Calculated properties

The reaction AlHMe2 → AlMe2* + H* (dissociative adsorption) on bare W(110) (1.13 nm² cell) was studied in r2SCAN+rVV10, where its R(Al-H) in the transition-state geometry, bond broken equals 2.06 Å and its minimum possible magnitude of the imaginary frequency at the saddle point equals 453 cm^-1.